Compound; Space group; System; measured; Method; Result
Fe17O32Rb14; R32; -; -; r2SCAN+U; ρ 4.12 g/cm3
As8CdMg; P-1; -; -; r2SCAN+rVV10; "ρ 5.18 g/cm3; decomposition energy ΔEd (compound minus competing phases) 6 meV per atom; crystal binding energy relative to isolated atoms 2.95 eV per atom"
Ir2MnO5; C2/c; -; -; r2SCAN+U; "ρ 9.74 g/cm3; decomposition energy ΔEd (compound minus competing phases) 184 meV per atom; electronic density of states at the Fermi level N(EF) 0.26 per eV per atom"
Sr3GaSb3; C2/m; no spin; Sr3GaSb3 (monoclinic, P21/c): density 4.92 g/cm³ (from X-ray cell); r2SCAN; "ρ 4.71 g/cm3; crystal binding energy relative to isolated atoms 3.27 eV per atom"
NO2; P1; -; NO2 (solid, Im-3): density 1.979 g/cm³ (78 K); rev-vdW-DF2; "ρ 1.94 g/cm3; decomposition energy ΔEd (compound minus competing phases) 84 meV per atom"
Re2Si; Fddd; -; -; r2SCAN; "ρ 16.29 g/cm3; decomposition energy ΔEd (compound minus competing phases) 167 meV per atom; crystal binding energy relative to isolated atoms 6.67 eV per atom; electronic density of states at the Fermi level N(EF) 0.73 per eV per atom"
fresnoite-type Ba2Ge2O8Ti; P4bm; -; density 4.89 g/cm³ (fresnoite type, powder, X-ray); r2SCAN; "ρ 4.79 g/cm3; decomposition energy ΔEd (compound minus competing phases) 11 meV per atom; crystal binding energy relative to isolated atoms 5.68 eV per atom"
CaSn2Zn; Cmcm; -; -; r2SCAN; "ρ 5.77 g/cm3; decomposition energy ΔEd (compound minus competing phases) 160 meV per atom; crystal binding energy relative to isolated atoms 2.80 eV per atom; electronic density of states at the Fermi level N(EF) 0.49 per eV per atom"
CCoY; P42/mmc; -; -; r2SCAN; "ρ 5.79 g/cm3; decomposition energy ΔEd (compound minus competing phases) -42 meV per atom; crystal binding energy relative to isolated atoms 5.86 eV per atom; electronic density of states at the Fermi level N(EF) 0.33 per eV per atom"
Ag2HfTiO5; P-1; -; -; r2SCAN; "ρ 7.17 g/cm3; decomposition energy ΔEd (compound minus competing phases) 67 meV per atom; crystal binding energy relative to isolated atoms 5.80 eV per atom"
KLaO9ReSrTi2; P3c1; -; -; r2SCAN+U; "ρ 6.31 g/cm3; decomposition energy ΔEd (compound minus competing phases) 45 meV per atom"
Fe2MoO6Sc; R3; -; -; r2SCAN+U; "ρ 5.25 g/cm3; decomposition energy ΔEd (compound minus competing phases) 47 meV per atom"